Calculated properties

Crystal, Case, Functional, Remark, Result
"methylated amorphous SiO2 (a model of SiOCH), with 2.8 Si-CH3 and 1.4 OH per nm²", "reaction O-H* + AlEt3 → O-AlEt2* + C2H6 (AlEt3 = triethylaluminium) at a full inhibitor layer of (dimethylamino)trimethylsilane (bound by SiMe3(NMe2) + H* → SiC3H9* + C2H7N; 0.7 per nm²), 1.45 nm² cell, gas at 10 Pa", transition-state theory on HSE06-D3(BJ)//r2SCAN+rVV10, not checked against measurements; one patch of a glass that a learned potential made; the slab may have a lower form; with estimated vibrations, Arrhenius activation energy of the reaction from the adsorbed state (250 °C) 1.31 eV; log10 of the rate constant of the reaction from the adsorbed state in s⁻¹ (250 °C) 0.5; log10 of the reverse rate constant in s⁻¹ (250 °C) -8.8; Arrhenius activation energy of desorption of the gaseous product (250 °C) 0.27 eV; log10 of the rate constant of desorption of the gaseous product in s⁻¹ (250 °C) 12.3; log10 of the reaction probability per collision (250 °C) -11.6
clean TiN(100), "reaction [C4H7O]* + MoO2Cl2 → Cl* + [C4H7O]MoO2Cl* at a full inhibitor layer of butanal (bound by butanal → C4H7O* + ½ H2; 5.6 per nm²), surface cell area 1.78 nm², p = 10 Pa", transition-state theory on optB88-vdW//r2SCAN+rVV10, "not checked against measurements; from a constrained structure, not a true saddle; its electronic state is in doubt; the top may be a constrained point on the way into the layer; with estimated vibrations", "Arrhenius activation energy of the reaction from the adsorbed state (400 °C) 1.20 eV; log10 of the rate constant of the reaction from the adsorbed state in s⁻¹ (400 °C) 3.0; log10 of the forward rate per site in s⁻¹, ignoring the reverse reaction (400 °C) -4.7"
a-TiO2 (4.1 OH/nm²), "reaction C5H7O2* + H2O → Hacac + OH* at a full inhibitor layer of acetylacetone (enol) (bound by Hacac + OH* → C5H7O2* + H2O; 2.0 per nm²), surface cell area 1.46 nm², p = 10 Pa", transition-state theory on rev-vdW-DF2//r2SCAN+rVV10, r2SCAN+rVV10 missed its lab check on layers' densities and losses; one patch of a glass that a learned potential made, Arrhenius activation energy of the reaction from the adsorbed state (250 °C) 0.69 eV; log10 of the rate constant of the reaction from the adsorbed state in s⁻¹ (250 °C) 5.4; log10 of the reverse rate constant in s⁻¹ (250 °C) 11.8; log10 of the reaction probability per collision (250 °C) -5.1
"NH2/NH-terminated amorphous Si3N4 (4.3 NH2/nm², 4.3 NH/nm²)", "reaction N-H* + Hf(NEtMe)4 → N-Hf(NEtMe)3* + HNEtMe (Hf(NEtMe)4 = tetrakis(ethylmethylamido)hafnium) at a full inhibitor layer of acetylacetone (enol) (bound by Hacac + NH2* → C5H7O2* + NH3; 3.4 per nm²), less one molecule per cell,, surface cell area 1.16 nm², p = 10 Pa", transition-state theory on rev-vdW-DF2//r2SCAN+rVV10, "not checked against measurements; crowded by its periodic images; from a constrained structure, not a true saddle; its edge-sharing tetrahedra may be unusually reactive; one patch of a glass that a learned potential made; the slab has a lower form; with estimated vibrations", Arrhenius activation energy of the reaction from the adsorbed state (250 °C) 2.67 eV; log10 of the rate constant of the reaction from the adsorbed state in s⁻¹ (250 °C) -12.7
bare W(110) surface, "reaction [C4H9N]H* + HfCl4 → [C4H9N]HfCl3* + HCl at a full inhibitor layer of butylamine (bound by BuNH2 → C4H10N* + ½ H2; 6.1 per nm²), less one molecule per cell,, surface cell area 1.48 nm², p = 10 Pa", transition-state theory on optB88-vdW//r2SCAN+rVV10, "not checked against measurements; from a constrained structure, not a true saddle; the top may be a constrained point on the way into the layer; with estimated vibrations", Arrhenius activation energy of the reaction from the adsorbed state (250 °C) 2.25 eV; log10 of the rate constant of the reaction from the adsorbed state in s⁻¹ (250 °C) -9.5; log10 of the reaction probability per collision (250 °C) -23.8
amorphous HfO2 with 6.7 OH per nm², "reaction O-H* + HfCp(OMe)3 → O-Hf(C5H5)(OMe)2* + MeOH (HfCp(OMe)3 = (cyclopentadienyl)trimethoxohafnium), 1.19 nm² cell, gas at 10 Pa", transition-state theory on ωB97M-V//r2SCAN+rVV10, r2SCAN+rVV10 missed its lab check on sticking probabilities; one patch of a glass that a learned potential made, Arrhenius activation energy of the reaction from the adsorbed state (250 °C) 0.89 eV; log10 of the rate constant of the reaction from the adsorbed state in s⁻¹ (250 °C) 5.2; log10 of the reaction probability per collision (250 °C) 0.0
bare Cu(111), "reaction [C6H6N]* + Hf(MeCp)2Me(OMe) → Me* + [C6H6N]Hf(MeCp)2(OMe) (Hf(MeCp)2Me(OMe) = methoxo(methyl)bis(methylcyclopentadienyl)hafnium) at a full inhibitor layer of aniline (bound by aniline → C6H6N* + ½ H2; 5.4 per nm²), 1.48 nm² cell, gas at 10 Pa", transition-state theory on optB88-vdW//r2SCAN+rVV10, "not checked against measurements; a surface atom is drawn up, over an unknown barrier; an inhibitor lifts off the surface, over an unknown barrier; from a constrained structure, not a true saddle; its electronic state is in doubt; with estimated vibrations", Arrhenius activation energy of the reaction from the adsorbed state (250 °C) 2.30 eV; log10 of the rate constant of the reaction from the adsorbed state in s⁻¹ (250 °C) -10.6; log10 of the reaction probability per collision (250 °C) -22.5
"Ru(0001)-(2×2)-O (0.25 ML, hcp sites)", "reaction MoF6 → MoF5* + F*, surface cell area 1.01 nm², p = 10 Pa", transition-state theory on optB88-vdW//r2SCAN+rVV10, r2SCAN+rVV10 missed its lab check on sticking probabilities, "Arrhenius activation energy of the reaction from the adsorbed state (250 °C) 0.05 eV; log10 of the rate constant of the reaction from the adsorbed state in s⁻¹ (250 °C) 11.9; log10 of the forward rate per site in s⁻¹, ignoring the reverse reaction (250 °C) 4.2"
a-Al2O3 (7.2 OH/nm²), "reaction O-H* + MoO2Cl2 → O-MoO2Cl* + HCl at a full inhibitor layer of methanesulfonic acid (bound by MeSO3H + OH* → CH3SO3* + H2O; 3.6 per nm²), less one molecule per cell,, surface cell area 1.11 nm², p = 10 Pa", transition-state theory on r2SCAN+rVV10, not checked against measurements; one patch of a glass that a learned potential made; the slab has a lower form; with estimated vibrations, Arrhenius activation energy of the reaction from the adsorbed state (400 °C) 1.34 eV; log10 of the prefactor of the reaction from the adsorbed state in s⁻¹ (400 °C) 13.2; log10 of the rate constant of the reaction from the adsorbed state in s⁻¹ (400 °C) 3.2; log10 of the reaction probability per collision (400 °C) -4.8